First-principles data

M06-SX run on In2Al6P5As3 (P3m1) finished: theoretical bandgap energy = 1.6 eV
HSE run on MnFe2 (Cmcm) finished: theoretical bandgap energy = 0.0 eV
HSE06+D3 run on ZrS2 (P63mc), under biaxial strain of -1% in the (0001) plane finished: theoretical bandgap energy = 1.8 eV; vs measured: unstrained ZrS2 (1T, P-3m1): band gap 1.68 eV
HSE06+D3 run on SbICl6 (P-421m) finished: theoretical bandgap energy = 1.4 eV
HSE run on CsIF6 (R-3) finished: theoretical bandgap energy = 5.4 eV
HSE06+D3 run on Bi4As2Se3 (P-3m1), uniaxial strain ε = +1.5% along [1-100] finished: theoretical bandgap energy = 0.7 eV
GGA-PBEsol run on Ca2MoO4 (I4/mmm), on the lattice of Sr2MoO4 finished: theoretical bandgap energy = 0.0 eV
HSE run on In2O3 (C2/m), in the Sc2O3 lattice finished: theoretical bandgap energy = 2.7 eV; vs measured: unstrained In2O3 (Ia-3): band gap 2.62 eV (single crystal, indirect forbidden, optical absorption)
HSEsol run on ScRh4In3 (R-3m) finished: theoretical bandgap energy = 0.0 eV
HSE run on GaIn4AsSb4 (R3m), +1.5% uniaxial strain along [0001] finished: theoretical bandgap energy = 0.0 eV
HSE run on Sn2As2Se5 (P-3m1), P-3m1-type order, 0% pairs of dissimilar atoms finished: theoretical bandgap energy = 0.0 eV
DFT-LDA run on MgZrIrIn (F-43m) finished: theoretical bandgap energy = 0.7 eV
HSE run on SrCuCrS3 (Cmcm), 120-degree spiral spin configuration finished: theoretical bandgap energy = 1.2 eV
HSE run on ScNi4Zn (F-43m), under biaxial strain of +0.75% in the (001) plane finished: theoretical bandgap energy = 0.0 eV
GGA-PBEsol run on LuNiZn4 (F-43m), in the LuRuZn4 lattice finished: theoretical bandgap energy = 0.0 eV
r²SCAN run on Pd6Si (P4/mmm) finished: theoretical bandgap energy = 0.0 eV
PBEsol+DMFT run on Ba2CoZnO2S2 (P3m1), on the lattice of Sr2CoZnO2S2 finished: theoretical bandgap energy = 2.6 eV
HSE run on Hf3Co6B3Si2Ge (Fmm2), under biaxial strain of -2.25% in the (001) plane, other dimensions fixed finished: theoretical bandgap energy = 0.0 eV
PBEsol+D3 run on Cs2Rb2HgSb2 (R-3m), under biaxial strain of -1% in the (0001) plane finished: theoretical bandgap energy = 0.8 eV
HSE run on BaAg2SiSe2Te2 (Fmm2), +1% uniaxial strain along [001] finished: theoretical bandgap energy = 1.3 eV
GGA-PBEsol run on YInMn2O7 (Imma) finished: theoretical bandgap energy = 0.9 eV
RS-DDH run on Ag3TlHfS4 (P-43m) finished: theoretical bandgap energy = 3.2 eV
SOGGA11 run on Hg5Se4Te (R3m), +1.5% biaxial strain in the (0001) plane finished: theoretical bandgap energy = 0.0 eV
GW (G₀W₀@HSE06) run on CrAl (Fd-3m) finished: theoretical bandgap energy = 1.1 eV
B3LYP run on TiPtS2Se2 (P-3m1), under biaxial strain of -2.25% in the (11-20) plane finished: theoretical bandgap energy = 0.5 eV
HSE run on PbTaNbV2O11 (R3m), under biaxial strain of -2% in the (0001) plane finished: theoretical bandgap energy = 3.8 eV
DD-r2SCANH run on C8H4N2S2 (P21/c), at 6 GPa finished: theoretical bandgap energy = 4.0 eV
GW (G₀W₀@PBEsol) run on CdHgZn2S4 (Pm) finished: theoretical bandgap energy = 1.8 eV
HSE06+D3(BJ) run on Si3Bi4 (P-43m) finished: theoretical bandgap energy = 0.4 eV
WC run on Zn3Se2Te (I-4m2) finished: theoretical bandgap energy = 0.8 eV
vdW-DF3-opt1 run on In4Te2SeS (R3m) (remark: doubtful: the gap is so narrow that the bands may be crossed or inverted) finished: theoretical bandgap energy = 0.0 eV
HSE run on HgAsN (P3m1) (remark: doubtful: it relaxed to a cell whose proportions differ from the given one's by over 8%) finished: theoretical bandgap energy = 0.0 eV